DFT results

compound & space group & case & theory & remark & result & experiment \\
\hline
tetragonal Rb₂Sc₂Bi₂Se & No. 139 & - & r2SCAN & - & density of states within about 0.2 eV of the Fermi level 0.212 states/eV per atom & - \\
tetragonal LaIr₂Ga₂ & No. 129 & - & vdW-DF2 & - & density of states within about 0.2 eV of the Fermi level 0.472 states/eV per atom & - \\
Ti4NbCu3 & P4/mmm & - & PBEsol & - & density of states within about 0.2 eV of the Fermi level 1.141 states/eV per atom; spin polarisation near the Fermi level 1.06 %; largest spin moment on one atom 0.588 μB & - \\
tetragonal CoMn₃ & No. 129 & - & optB88-vdW & doubtful & density of states within about 0.2 eV of the Fermi level 1.408 states/eV per atom; largest spin moment on one atom 0.558 μB & - \\
tetragonal Nb₃Ga₂ & No. 127 & - & TASK & - & density of states within about 0.2 eV of the Fermi level 0.358 states/eV per atom & - \\
rhombohedral LiFeSe₂ & No. 166 & - & r2SCAN+SOC & - & density of states within about 0.2 eV of the Fermi level 0.606 states/eV per atom; largest spin moment on one atom 3.724 μB; largest orbital moment on one atom, in size 0.053 μB & - \\
monoclinic CoIrNi₂Cu₂ & No. 12 & - & PBEsol & - & density of states within about 0.2 eV of the Fermi level 1.194 states/eV per atom; spin polarisation near the Fermi level -47.77 %; largest spin moment on one atom 1.684 μB & - \\
infinite-layer LaNiO₂ & - & under 10 GPa pressure & PBEsol & - & density of states within about 0.2 eV of the Fermi level 0.310 states/eV per atom; mean Fermi velocity 5.012 10⁵ m/s; spin polarisation near the Fermi level -6.14 %; largest spin moment on one atom 0.097 μB & - \\
CdSc4Ir2 & R-3m & - & optB86b-vdW & - & density of states within about 0.2 eV of the Fermi level 0.716 states/eV per atom & - \\
orthorhombic MnTe₂ & No. 64 & - & TPSS & - & density of states within about 0.2 eV of the Fermi level 0.448 states/eV per atom; spin polarisation near the Fermi level 61.02 %; largest spin moment on one atom 3.343 μB & MnTe2 (pyrite, Pa-3): ordered moment = 5 μB (for Mn) \\
tetragonal Pd₆AuAg & No. 123 & using the Pd₆AuCu cell parameters & HISS+SOC & doubtful & density of states within about 0.2 eV of the Fermi level 0.686 states/eV per atom & - \\
tetragonal LiNi₂Al & No. 123 & - & TM & - & density of states within about 0.2 eV of the Fermi level 0.425 states/eV per atom; mean Fermi velocity 4.588 10⁵ m/s & - \\
orthorhombic TaRuCoNi & No. 47 & - & AM05 & - & density of states within about 0.2 eV of the Fermi level 0.934 states/eV per atom; mean Fermi velocity 2.853 10⁵ m/s; spin polarisation near the Fermi level -0.48 %; largest spin moment on one atom 0.599 μB & - \\
orthorhombic Ta₂TiMoSi₄ & No. 25 & under uniaxial strain of +1% in the [010] direction, other dimensions fixed & r2SCAN & - & density of states within about 0.2 eV of the Fermi level 0.393 states/eV per atom; energy relative to the unstrained cell 1.734 meV/atom; uniaxial stress, positive in tension 3.510 GPa & - \\
trigonal Cu₇Ag₂ & No. 162 & - & LDA & doubtful & density of states within about 0.2 eV of the Fermi level 0.263 states/eV per atom & - \\
monoclinic SnTaNbTe₆ & No. 8 & - & rVV10 & doubtful & density of states within about 0.2 eV of the Fermi level 0.399 states/eV per atom & - \\
monoclinic KS₈ & No. 12 & under 1.5 GPa pressure & HSE06 & - & density of states within about 0.2 eV of the Fermi level 0.287 states/eV per atom & - \\
cubic IrCo₃ & No. 221 & - & r2SCAN & doubtful & density of states within about 0.2 eV of the Fermi level 0.825 states/eV per atom; spin polarisation near the Fermi level -48.06 % & - \\
orthorhombic Hg₂Zn₂STe₃ & No. 47 & using the Hg₂Sn₂STe₃ cell parameters & optB88-vdW & - & density of states within about 0.2 eV of the Fermi level 0.428 states/eV per atom & - \\
rock-salt YSe & No. 225 & under uniaxial strain of +1.6% in the [001] direction, other dimensions fixed & PBEsol+SOC & - & density of states within about 0.2 eV of the Fermi level 0.526 states/eV per atom; mean Fermi velocity 7.944 10⁵ m/s & - \\
orthorhombic Ru₂RhAgAl₆ & No. 38 & - & HISS & - & density of states within about 0.2 eV of the Fermi level 0.219 states/eV per atom & - \\
Mn3Pt & Pm-3n & - & r2SCAN & not the ground state & density of states within about 0.2 eV of the Fermi level 1.444 states/eV per atom; spin polarisation near the Fermi level 68.69 %; largest spin moment on one atom 2.384 μB & Mn3Pt (Cu3Au type, Pm-3m): ordered moment = 3 μB (for Mn, 77 K, atomically ordered) \\
Heusler MnCo₂Ge & - & (001) plane strained biaxially by +0.8% & HSE06 & - & density of states within about 0.2 eV of the Fermi level 0.404 states/eV per atom; spin polarisation near the Fermi level -17.08 %; largest spin moment on one atom 3.611 μB & unstrained MnCo2Ge (Fm-3m): ordered moment = 3.61 μB (for Mn, spin moment, neutron scattering) \\
monoclinic Sr₅LaN₄ & No. 12 & (100) plane strained biaxially by +1% & PBEsol & doubtful: the average over energy may be far from the value at the Fermi level itself, and can even change the other way & density of states within about 0.2 eV of the Fermi level 0.304 states/eV per atom & - \\
cubic TiRh₇ & No. 225 & (110) plane strained biaxially by +1% & PBEsol & doubtful: the k-mesh, or the interpolation on it, may be too coarse & density of states within about 0.2 eV of the Fermi level 0.883 states/eV per atom & - \\
cubic CuInSn & No. 216 & - & MS-PBEl & - & density of states within about 0.2 eV of the Fermi level 0.352 states/eV per atom; mean Fermi velocity 11.79 10⁵ m/s & - \\
trigonal Sn₄GeSi₃ & No. 156 & under 2 GPa pressure & HSE06 & - & density of states within about 0.2 eV of the Fermi level 0.158 states/eV per atom & - \\
CaYZn2Ga2 & P-3m1 & - & r2SCAN-L & - & density of states within about 0.2 eV of the Fermi level 0.402 states/eV per atom & - \\
cubic Ti₆IrBi & No. 200 & under 1.5 GPa pressure & r2SCAN & - & density of states within about 0.2 eV of the Fermi level 0.996 states/eV per atom & - \\
orthorhombic Mo₃V & No. 63 & - & MS1 & - & density of states within about 0.2 eV of the Fermi level 0.527 states/eV per atom & - \\
rhombohedral Rh₄PtSi₂ & No. 166 & - & vdW-DF3-opt1 & - & density of states within about 0.2 eV of the Fermi level 0.619 states/eV per atom & - \\
tetragonal UFe₂Si₂ & No. 139 & - & r2SCAN & - & density of states within about 0.2 eV of the Fermi level 0.698 states/eV per atom; spin polarisation near the Fermi level 35.07 %; largest spin moment on one atom 2.102 μB & - \\